Computed values

| Crystal | Space group | Theory | Width of the energy range where the principal components of Re ε differ in sign [eV] | avg. Im ε_inter for λ from 800 to 2500 nm |
|---|---|---|---|---|
| tetragonal Br₂Cl₄IrRb₂ | I4/mmm, No. 139 | r2SCAN+rVV10 | 0.00 | 0.43 |
| orthorhombic Mg₆Pd₅Zn | Immm, No. 71 | DFT (r2SCAN) | 0.00 | 31 |
| monoclinic Ca₄Ga₃Ni₂ | C2/m, No. 12 | DFT (r2SCAN) | 0.00 | 35 |
| orthorhombic Mg₂ZnZr | Pmmm, No. 47 | DFT (r2SCAN) | 0.00 | 28 |
| tetragonal La₂MgNi₂ | P4/mbm, No. 127 | DFT (r2SCAN) | 0.00 | 45 |
| tetragonal MgPd₄Sr₂Zn₃ | P4̄m2, No. 115 | DFT (r2SCAN) | 0.00 | 43 |
| monoclinic TaTi₂W₆ | C2/m, No. 12 | DFT (r2SCAN) | 0.00 | 54 |
| tetragonal Au₂Ca₂Pb | P4/mbm, No. 127 | DFT (r2SCAN) | 0.00 | 25 |
| monoclinic CuIrSr₆ | C2/m, No. 12 | r2SCAN+rVV10 | 0.00 | 26 |
| orthorhombic AlCu₂Sr₂Zn | Ibam, No. 72 | DFT (r2SCAN) | 0.00 | 29 |
| MgPdSn3 | C2/m | DFT (r2SCAN) | 0.00 | 58 |
| tetragonal CaRh₂Sn₂ | I4/mmm, No. 139 | DFT (r2SCAN) | 0.00 | 25 |
| orthorhombic InNi₂Tb₂ | Cmmm, No. 65 | DFT (r2SCAN) | 0.00 | 35 |
| monoclinic Mo₂Nb₂Ti₅ | C2/m, No. 12 | DFT (r2SCAN) | 0.00 | 57 |
| Rb2PaW3O12 | R-3m | DFT (r2SCAN) | 0.00 | 0.14 |
| orthorhombic AgLa₂Zn₃ | Fmmm, No. 69 | DFT (r2SCAN) | 0.00 | 42 |